Calculated properties

We ran PBEsol on Mg$_{2}$CrFeAl$_{2}$O$_{8}$ (Imm2, orthorhombic) (remark: not the ground state) and found that its mean nearest-neighbour (NN) distance of chromium for a coordination number of 4 is 1.888 angstrom.